crystal; symmetry; system; measured; functional; remark; result
C₁₉H₁₄F₆N₂; P-1; at 1.5 GPa; -; r2SCAN+rVV10; doubtful; hole effective mass mh* harmonically averaged over directions 3.436 m_e
ZrO2; Pca21; -; ZrO2 (phase not stated): band gap = 5.8 eV; revTPSS; -; calculated energy band gap 4.0 eV
TiSiSe; P4/nmm; -; -; PBEsol; -; lowest zone-centre optic mode frequency (negative when imaginary) 137.7 cm^-1
MnRu4Ge3; I4/mmm; -; -; PBEsol; -; formation energy per atom -0.3 eV/atom
TaZrHfS₆; P3m1; at 1 GPa; -; r2SCAN+D3(BJ); -; atomic volume 21 A^3/atom
NiCo₂Mo; I-4m2; -; -; r2SCAN-L; doubtful: it includes the strain energy of another functional's geometry; formation energy per atom 0.0 eV/atom
Li₄CaSr₅; P4/mmm; -; -; PET-OMat-S (machine-learned potential); without LO-TO splitting; ω_max(Γ) 222 cm^-1
Al6GaP4As3; R3m; -0.8% biaxial strain in the (0001) plane; -; PBEsol; -; electron effective mass 0.33 m_e
AlAgSiO₄; I-4; -; -; SevenNet-0+D3(BJ) (machine-learned potential); -; lowest zone-centre optic mode frequency (negative when imaginary) 64.65 cm^-1
CrMnCo4Al2; R-3m; -; -; PET-OMat-S (machine-learned potential); -; "GH 96.88 GPa; polycrystalline Young's modulus (Hill) 248.1 GPa; c11 343.1 GPa; c12 124.2 GPa; c13 97.95 GPa; c33 367.9 GPa"
Al₈GaInAs₄P₆; Pm; -; -; PBEsol; -; "hole effective mass mh* harmonically averaged over directions 0.272 m_e; GH 42.16 GPa; polycrystalline Young's modulus (Hill) 107.3 GPa; median photon energy of the optical transitions 4.406 eV; Poisson's ratio (Voigt–Reuss–Hill average) 0.272"
C₇H₅N₃S₆; P-1; -; -; HSE06+D3; doubtful; electron effective mass 2.74 m_e